Simulation summary

Q: What does DFT (LDA) give for Ti₂MoSn in Cmcm, no. 63?
A: The density of states N(E) averaged over approximately EF ± 0.2 eV is 0.481 states/eV per atom.

Task: estimate the DFT-PBEsol result for Ba₂RhPd in R3m, no. 160 (+2.25% [1-100] uniaxial strain, lateral dimensions fixed).
Answer: density of states N(E) averaged over approximately EF ± 0.2 eV 0.736 states/eV per atom, ⟨vF⟩ 2.451 10⁵ m/s, E_strain 4.026 meV/atom and tension-positive uniaxial stress 1.525 GPa

Task: estimate the LAK result for MoPt₃ in Pm-3m, no. 221.
Answer: density of states N(E) averaged over approximately EF ± 0.2 eV 0.737 states/eV per atom, ⟨vF⟩ 3.995 10⁵ m/s, spin polarization near the Fermi level 62.26 % and maximum site-projected spin moment 1.917 Bohr magnetons

Task: estimate the DFT (LDA) result for Pt₅InP in P4/mmm, no. 123.
Answer: density of states N(E) averaged over approximately EF ± 0.2 eV 0.191 states/eV per atom